Compound; Space group; System; Theory; Remark; Result
Co2Ni2GeSi; P4mm; on the lattice of Pd2Ni2GeSi; r²SCAN; doubtful: the cells may be in different spin or electronic states, so their differences needn't come from the stated change; "density of states within about 0.2 eV of the Fermi level 0.265 states/eV per atom; spin polarisation near the Fermi level -11.76 %"
Al2GaLa2Ge; P-6m2; -; r²SCAN+SOC; -; density of states within about 0.2 eV of the Fermi level 0.401 states/eV per atom
Sr4CuAu; P4/mmm; -; HISS; -; density of states within about 0.2 eV of the Fermi level 0.866 states/eV per atom
Au5Cu; Cmmm; -; GGA-PBEsol; -; density of states within about 0.2 eV of the Fermi level 0.267 states/eV per atom
NiAs-type AlP; P63/mmc; -; OFR2; -; "density of states within about 0.2 eV of the Fermi level 0.153 states/eV per atom; mean Fermi velocity 6.043 10⁵ m/s"
Ta2Ti2CN3; Pm; on the lattice of Ta2W2CN3; LAK; -; "density of states within about 0.2 eV of the Fermi level 0.236 states/eV per atom; spin polarisation near the Fermi level -11.44 %; largest spin moment on one atom 0.754 μB"
Co2C; Pnnm; -0.75% biaxial strain in the (001) plane; LAK; -; "density of states within about 0.2 eV of the Fermi level 0.930 states/eV per atom; energy relative to the unstrained cell 1.126 meV/atom; mean in-plane stress, positive in tension -3.195 GPa"
AlSe; Fm-3m; -; HSE; -; "density of states within about 0.2 eV of the Fermi level 0.410 states/eV per atom; mean Fermi velocity 8.983 10⁵ m/s"
Al3Ru2; I4/mmm; (110) in-plane biaxial strain of -4.5%; GGA-PBEsol; -; "density of states within about 0.2 eV of the Fermi level 0.250 states/eV per atom; energy relative to the unstrained cell 78.27 meV/atom; mean in-plane stress, positive in tension -23.04 GPa"
PdCaGeSi2; I4mm; -; SCAN; -; density of states within about 0.2 eV of the Fermi level 0.282 states/eV per atom
CuAu2; Immm; at the lattice parameters of Au2Ag; optB88-vdW; -; "density of states within about 0.2 eV of the Fermi level 0.298 states/eV per atom; mean Fermi velocity 10.88 10⁵ m/s"
VCo2Zn; P4/mmm; -; OFR2; -; "density of states within about 0.2 eV of the Fermi level 1.081 states/eV per atom; mean Fermi velocity 1.773 10⁵ m/s"
L12 Rh3Ta; -; shear strain of +4.5% between the [110] and [001] directions; GGA-PBEsol; -; "density of states within about 0.2 eV of the Fermi level 0.525 states/eV per atom; mean Fermi velocity 5.325 10⁵ m/s; energy relative to the unstrained cell 19.02 meV/atom; shear stress 9.504 GPa"
GaAuSrN; P4/nmm; -; HISS+SOC; doubtful; density of states within about 0.2 eV of the Fermi level 0.183 states/eV per atom
Ge3S2Se3Te; P3m1; at the lattice parameters of Hf3S2Se3Te; HSE; -; density of states within about 0.2 eV of the Fermi level 0.323 states/eV per atom
In2Pd; P4/nmm; -; GGA-PBEsol; -; "density of states within about 0.2 eV of the Fermi level 0.257 states/eV per atom; Drude plasma energy (mean over directions) 5.944 eV; Drude plasma energy (in the basal plane) 6.766 eV; Drude plasma energy (along c) 3.800 eV; resistivity times mean free path, ρλ (mean over directions) 14.88 10⁻¹⁶ Ω m²; resistivity times mean free path, ρλ (in the basal plane) 11.89 10⁻¹⁶ Ω m²"
TiTaCN; Pmn21; -; GGA-PBEsol; -; "density of states within about 0.2 eV of the Fermi level 0.277 states/eV per atom; shear modulus (Hill average) 158.5 GPa; Young's modulus (Hill average) 405.7 GPa; Poisson's ratio (Hill average) 0.280; longitudinal speed of sound in a polycrystal 7.064 km/s; transverse speed of sound in a polycrystal 3.907 km/s"
Ga2Sb; P63/mmc; +2.4% axial strain along [0001] at fixed cross-section; GGA-PBEsol; -; "density of states within about 0.2 eV of the Fermi level 0.400 states/eV per atom; uniaxial stress, positive in tension 1.913 GPa"
Mg3Rh2Ba; P6/mmm; -; MVS; -; density of states within about 0.2 eV of the Fermi level 0.379 states/eV per atom
ordered Ge0.5Sn0.5S1.5Te0.5; P3m1; -; r²SCAN+rVV10; -; density of states within about 0.2 eV of the Fermi level 0.267 states/eV per atom
AgCuSr; P-6m2; -; HSE; -; density of states within about 0.2 eV of the Fermi level 0.317 states/eV per atom
Hg2CdSTe2; C222; -; rSCAN; -; density of states within about 0.2 eV of the Fermi level 0.023 states/eV per atom
Al4NbZr; F-43m; -; r²SCAN; -; density of states within about 0.2 eV of the Fermi level 0.373 states/eV per atom
Ag3ScCa2; P4/mmm; -; GGA-PBEsol; -; "density of states within about 0.2 eV of the Fermi level 0.750 states/eV per atom; shear modulus (Hill average) 21.64 GPa; Young's modulus (Hill average) 57.24 GPa; elastic constant C11 72.37 GPa; elastic constant C12 47.02 GPa; elastic constant C13 41.47 GPa"